Simulation summary

PBEsol on rescaled r²SCAN geometries run on dititanium nitride (P4_2/mnm), interstitial I atom (I_i), 1 bar I2 atmosphere, in the absence of compound formation (remark: not checked against measurements; the lowest interstitial has a host atom off its site, which may take a high barrier to reach; in the undisturbed crystal it would dissolve less, bind to vacancies more strongly and perhaps move faster; the small cell strains the interstitial, raising its energy) finished: base-10 logarithm of the solid solubility of iodine at 100 °C in atoms per matrix atom = -89.8, base-10 logarithm of the solid solubility of iodine at 400 °C in atoms per matrix atom = -51.9, base-10 logarithm of the solid solubility of iodine at 800 °C in atoms per matrix atom = -34.3
RPBE on rescaled r²SCAN geometries run on TaN (P-62m), interstitial I, I takes a site of N and pushes that atom out, under 1 bar of I2, if no compound forms (remark: not checked against measurements; the small cell strains the interstitial, raising its energy) finished: base-10 logarithm of the solid solubility of iodine at 100 °C in atoms per matrix atom = -172.2, base-10 logarithm of the solid solubility of iodine at 400 °C in atoms per matrix atom = -97.8, base-10 logarithm of the solid solubility of iodine at 800 °C in atoms per matrix atom = -63.3
r²SCAN+rVV10 on rescaled r²SCAN geometries run on tungsten (Pm-3n), interstitial I atom (I_i), HI/H2 atmosphere at 1 bar per gas, in the absence of compound formation (remark: not checked against measurements; the small cell strains the interstitial, raising its energy) finished: base-10 logarithm of the solid solubility of iodine at 100 °C in atoms per matrix atom = -168.2, base-10 logarithm of the solid solubility of iodine at 400 °C in atoms per matrix atom = -95.6, base-10 logarithm of the solid solubility of iodine at 800 °C in atoms per matrix atom = -61.9
RPBE on rescaled r²SCAN geometries run on TiSi (Pnma), interstitial I, I takes a site of Si and pushes that atom out, under 1 bar each of HI and H2, if no compound forms (remark: not checked against measurements; the lowest interstitial has a host atom off its site, which may take a high barrier to reach; in the undisturbed crystal it would dissolve less, bind to vacancies much more strongly and perhaps move faster; the small cell strains the interstitial, raising its energy) finished: base-10 logarithm of the solid solubility of iodine at 100 °C in atoms per matrix atom = -115.1, base-10 logarithm of the solid solubility of iodine at 400 °C in atoms per matrix atom = -66.2, base-10 logarithm of the solid solubility of iodine at 800 °C in atoms per matrix atom = -43.4